Computed values

[r2SCAN+D4] NaCl-type MgSe: average high-frequency dielectric constant = 5.758, zero-frequency electronic refractive index (directional average) = 2.400, optical birefringence (extraordinary minus ordinary) = 0.000 [observed: electronic permittivity 5.95 (rock-salt), refractive index 2.44 (rock salt, at 589 nm)]
[PBEsol] rhombohedral Mn (R-3m, no. 166), +2% biaxial (0001) strain at constant perpendicular cell length: calculated electronic band gap = 0.00 eV [observed: unstrained Mn (phase not stated): band gap 0 eV (a metal, no gap)]
[PBEsol] Cs3Rb2LiSb2 (R-3m): minimum optical phonon frequency ω_min at the Γ point (imaginary modes negative) = 30.13 cm^-1
[vdW-DF3-opt2] orthorhombic Au1 Ca1 Cs1 Te2 (Cmme, no. 67): volume = 38.1 Å³ per atom